Computed values

r²SCAN gives the (100) surface of antiperovskite MgCo3C [Pm-3m] an E_surf of 2.07 J/m^2.
r²SCAN gives the (21-31) face of AlFe3Ho2 [No. 166] an E_surf of 1.62 J/m^2.
r2SCAN+rVV10 gives the (101) face of (C4H4N2)(C2I2) [No. 2] an E_surf of 0.12 J/m^2.
r²SCAN gives the (001) face of Ga6Fe6Ca [No. 71] an E_surf of 1.46 J/m^2.
r²SCAN gives the (10-12) face of AlB2-type magnesium diboride [No. 191] an E_surf of 2.09 J/m^2.
r2SCAN+U gives the (10-10) face of Mn3Mg2O8 [No. 186] an E_surf of 1.28 J/m^2.
r2SCAN+rVV10 predicts that the (20-1) face of BaSiSe3 [No. 12] has an E_surf of 0.36 J/m^2.
r²SCAN predicts that the (10-2) surface of MnFeB [C2/m] has an E_surf of 2.52 J/m^2.